r2SCAN+SOC run on ordered Hf0.6Ti0.4SSe in Cm, -3% biaxial strain in the (010) plane, other dimensions held finished: density of states within about 0.4 eV of the Fermi level = 0.188 states/eV per atom
PBEsol run on SbGaN2 in P-3m1 finished: density of states within about 0.4 eV of the Fermi level = 0.172 states/eV per atom, shear modulus (Hill average) = 24.10 GPa, Young's modulus (Hill average) = 63.32 GPa, elastic constant C11 = 287.2 GPa, elastic constant C12 = 124.8 GPa, elastic constant C13 = 8.62 GPa
MS0 run on AlGaNAs in Pmm2, Pmm2 order with 44% unlike pairs finished: density of states within about 0.4 eV of the Fermi level = 0.118 states/eV per atom
PBEsol run on MnH2 in I4/mmm, at 15 GPa (remark: not the ground state) finished: density of states within about 0.4 eV of the Fermi level = 0.807 states/eV per atom, largest spin moment on one atom = 0.000 μB
PBEsol run on Ti4GeN2 in Cmcm finished: density of states within about 0.4 eV of the Fermi level = 0.489 states/eV per atom
PBEsol run on TaNb10 in C2/m, at 15 GPa finished: density of states within about 0.4 eV of the Fermi level = 1.275 states/eV per atom
r2SCAN run on Cr3Te4 in R-3, on the lattice of Mo3Te4 finished: density of states within about 0.4 eV of the Fermi level = 0.559 states/eV per atom, shear modulus (Hill average) = 9.91 GPa, Young's modulus (Hill average) = 23.04 GPa, elastic constant C11 = 26.95 GPa, elastic constant C12 = 4.83 GPa, elastic constant C13 = 4.93 GPa
r2SCAN run on GdSn3 in P4/mmm, -1% uniaxial strain along [110] finished: density of states within about 0.4 eV of the Fermi level = 0.500 states/eV per atom, largest spin moment on one atom = 7.181 μB, energy relative to the unstrained cell = 0.307 meV/atom, uniaxial stress, positive in tension = -0.445 GPa
TM run on Zr3CrSe8 in P-3m1 finished: density of states within about 0.4 eV of the Fermi level = 0.360 states/eV per atom, spin polarisation near the Fermi level = 40.63 %, largest spin moment on one atom = 2.792 μB
HSE12 run on NpNi2Ge2 in P4/mmm (remark: doubtful: the result may owe much to the strain of another method's geometry) finished: density of states within about 0.4 eV of the Fermi level = 0.463 states/eV per atom
r2SCAN run on FeTl5Cd in Ama2 finished: density of states within about 0.4 eV of the Fermi level = 0.516 states/eV per atom, spin polarisation near the Fermi level = -24.35 %, largest spin moment on one atom = 2.975 μB
HSE06 run on MoMnAs in P-43m, +0.75% uniaxial strain along [110] finished: density of states within about 0.4 eV of the Fermi level = 0.193 states/eV per atom, energy relative to the unstrained cell = 0.517 meV/atom, uniaxial stress, positive in tension = 1.486 GPa
r2SCAN run on Ni2GaS3 in Cc finished: density of states within about 0.4 eV of the Fermi level = 0.773 states/eV per atom
r2SCAN run on MnPd5 in Amm2, -1.5% uniaxial strain along [100] finished: density of states within about 0.4 eV of the Fermi level = 1.190 states/eV per atom, energy relative to the unstrained cell = 1.361 meV/atom, uniaxial stress, positive in tension = -2.396 GPa
rVV10 run on Sn2VMo2Te10 in P-3m1 finished: density of states within about 0.4 eV of the Fermi level = 0.874 states/eV per atom, spin polarisation near the Fermi level = 15.19 %, largest spin moment on one atom = 1.588 μB
HSE12s run on Cu4Ag2PdIn3Sn2 in Pm, +2% uniaxial strain along [001] finished: density of states within about 0.4 eV of the Fermi level = 0.292 states/eV per atom